With RPBE//r2SCAN+rVV10, we obtain for the etch step (*O)2Si(OH)2 + H2O(g) → (*O)Si(OH)3 + *OH (H2O breaking the Si-O back bond, with a neighbouring group of the surface as the proton's relay; once the site has reacted with 1 H2O) on SiO₂ (amorphous, free surface OH: 1.4 nm⁻²) (at the Si that starts bonded to O at 1.61, O at 1.63, O at 1.63 and O at 1.64 Å, whose 1.63 Å bond breaks, 1.45 nm² cell) (remark: r2SCAN+rVV10 missed its lab check on barriers; a higher saddle may lie on the way; one patch of a glass that a learned potential made; one site of one small amorphous model; other bonds change too; the saddle covers only a later part of the step; the surface is metastable, as it has a lower form) an activation barrier relative to the adsorbed reactants of 2.33 eV and a transition-state energy minus the sum of the isolated reactant energies of 2.20 eV.
With harmonic transition-state theory on RPBE//rev-vdW-DF2, we obtain for the reaction Ni(CH2CHCH2)(Cp)* → Ni(cyclo[CCHCHCHCH])(CH2CHCH2)* + H* on Si-terminated NiSi2(111) precovered with 2.6 N(CH3)2 per nm² (1.15 nm² cell) (remark: may be too fast, as any rise to the separated fragments isn't counted) a log10 of the reactive sticking coefficient at 300 °C, neglecting site blocking by the layer of -23.9.
Calculations on a Zn atom (bonded to 4 O at 1.94 to 2.08 Å) in a-In–Ga–Zn–O with cation ratio In:Ga:Zn = 1:3:6 (defect-free, quenched sample 7) with r2SCAN with semicore states (remark: such values missed their lab check; a learned potential made the glass) yield a ⁶⁷Zn quadrupole coupling constant (C_Q) of 19.7 MHz.
With r²SCAN, we obtain for K solute in IrSi (space group Pnma) (rich limits set by the pure elements or spontaneous vacancies, ignoring other compounds) (remark: this method missed its lab check; may not be converged with the cell's size; this route is in doubt) a Q (V_Si mechanism, equilibrium, Ir-rich, from the most stable site) of 2.30 eV and a Q (V_Si mechanism, equilibrium, Si-rich, from the most stable site) of 5.76 eV.
Calculations on a S_N center in Si₂CN₄ (space group Aea2) (on the 8b site with 1 C neighbours at a mean 1.21 Å, with chemical potentials relative to the elements of 0 eV for S and 0 eV for N) with r2SCAN with HSE06 band edges (remark: the host itself is unstable; the chemical potentials are unsure; not converged with the cell's size; not checked against measurements) yield a formation energy (charge -2, Fermi level at VBM) of 10.70 eV.
Calculations on a neutral Bi atom on Si's site in 2×1-reconstructed clean Si(001) surface at −1.5% biaxial in-plane strain (2.29 nm² cell) with r2SCAN+rVV10 (remark: the reference's carrier lies at the surface, so it depends on that one's depth) yield an average bond length between Bi in the outermost atomic layer and its host neighbors of 2.71 Å, a ⟨d(Bi–host)⟩ for Bi in atomic layer 2 of 2.68 Å, a mean nearest-neighbour Bi–host distance in the third atomic layer, between dimer rows of 2.65 Å, a mean bismuth–host bond length in the third atomic layer under a dimer row of 2.83 Å, a ⟨d(Bi–host)⟩, layer 4, between dimer rows of 2.64 Å and a mean Bi–host bond length at a layer-4 site under a dimer row of 2.62 Å.
With HSE, we obtain for a K_Ge center in Ge (remark: an unsure finite-size correction; a charge may not be stable; not converged with the cell's size; unreliable, as a larger cell changes the relaxation energy greatly; this method missed its lab check on levels) a Franck–Condon relaxation energy on hole trapping by the -2 charge state of 0.19 eV.
Calculations on a Zn atom (bonded to 4 O at 1.92 to 2.04 Å) in amorphous oxide of Ga and Zn in the atomic ratio 5:1 (defect-free, quenched sample 7) with LAK on r2SCAN geometries (remark: such values missed their lab check; a learned potential made the glass) yield a ⁶⁷Zn quadrupole coupling constant (C_Q) of -18.8 MHz.
Calculations on a Cd_Mg center in MgO (charge +1, spin 1/2, about D2h symmetry, nucleus: Mg with 6 O at 2.06 to 2.15 Å, 2.15 Å from the atom with the most spin, mean of 4 alike) with HSE (remark: the isotropic part lacks core polarization) yield a ²⁵Mg principal hyperfine coupling constant of smallest magnitude of 1.03 MHz, a principal value of A(²⁵Mg) with the second-largest magnitude of 1.09 MHz and a largest-magnitude ²⁵Mg A-tensor eigenvalue of 1.26 MHz.
Calculations on an In atom (neighbours O at 2.14, 2.14, 2.15, 2.17, 2.21 and 2.44 Å; nearest metal Ga at 3.18 Å; 2.62 Å from the defect) at interstitial H (charge +1; as a hydroxyl; nearest metals In at 2.5 Å, In at 2.6 Å, In at 2.8 Å, Ga at 2.8 Å and In at 3.1 Å) in amorphous oxide of In and Ga in the atomic ratio 2:1 with r²SCAN (remark: not checked against measurements; a learned potential made the glass; without the cell's charged background, about 0.2 eV higher per unit of positive charge; with the core hole its sign may differ) yield an initial-state In 1s core-level shift (CLS) from the mean In binding energy in the defect-free film of 0.02 eV and an initial-state indium 1s core-electron binding energy minus that of the same atom without the defect of 0.30 eV.
Calculations on an O vacancy holding one H (charge 0; as H on metal; the missing O was bonded to 3 Ga; nearest metals Ga at 2.2 Å, Ga at 2.3 Å, Ga at 2.4 Å, Ga at 2.7 Å and Zn at 3.0 Å) in amorphous oxide of Ga and Zn in the atomic ratio 2:1 with r²SCAN (remark: not checked against measurements; a learned potential made the glass; this form is never the stable one in HSE06) yield a square root of the second central moment of the full EPR spectrum due to In, Ga and H hyperfine interactions of 116.5 mT, a standard deviation of the full EPR spectrum due to In, Ga and H hyperfine splittings excluding the largest-contributing nucleus of 1.6 mT and a spin-density participation ratio normalised to a cell of about 170 atoms of 0.030.
Calculations on dissociation of adsorbed cyclo[CH(SiCl₂)CHCHCHCH] into adsorbed cyclo[CH(SiCl)CHCHCHCH] and adsorbed Cl on the Mo/Si-terminated tetragonal MoSi₂(110) slab with harmonic transition-state theory on RPBE//rev-vdW-DF2 yield a log₁₀ of the forward rate constant kf (s⁻¹) at 200 °C of 12.0, a log₁₀ of the forward rate constant kf (s⁻¹) at 300 °C of 12.1, a log₁₀ of the forward rate constant kf (s⁻¹) at 400 °C of 12.2 and a log10 of the site-normalized backward rate constant in s⁻¹ at unit coverages, 300 °C of 10.8.
Calculations on a single Hf adatom on monolayer WS2 with r2SCAN+rVV10 (remark: this method missed its lab check on metal adatoms; the adatom is metastable, as it's lower once it enters or rearranges the surface; functionals disagree on its spin) yield an adatom adsorption energy, E_ads = E(slab+atom) − E(slab) − E(atom) of -2.166 eV.
With PBEsol on r2SCAN geometries, we obtain for rhodium interstitial in hydrogenated SiCN glass, 21 at.% hydrogen (charge +1, Fermi level at mid-gap, mean over cells' lowest sites) (remark: not checked against measurements; the glass is a bond-switching model; the guest binds to a flaw of the glass in some cells; the glass settled further in some cells) an insertion energy relative to bulk Rh of 0.62 eV and an E_sol vs. isolated Rh atom of -6.06 eV.
With rev-vdW-DF2, we obtain for a 2-atom Re cluster on β-Si3N4(10-10) with 4.5 NH2 and 4.5 NH per nm² (lowest form found, unreacted with the surface) (remark: the same calculation in r2SCAN+rVV10 missed its lab check; may include a change of the surface itself) a per-atom dissociation energy of the supported cluster into isolated adatoms of 2.49 eV, a dissociation energy for loss of one atom as an isolated adatom of 4.98 eV, an energy per atom relative to the bulk metal of 5.01 eV and a per-atom atomisation energy of the adsorbed cluster into gas-phase atoms, leaving the clean slab of 3.07 eV.
Calculations on one adsorbed Hf atom on an Mg(0001) substrate with r2SCAN+rVV10 (remark: the adatom is partly embedded, or the surface buckles under it) yield a d(ad–Mg), shortest, most stable site of 2.66 Å, a height h at the preferred adsorption site, above the top atom of the clean surface of 1.75 Å and a magnitude of the adatom's Hirshfeld magnetic moment (spin only) at the lowest-energy site of 1.69 μ_B.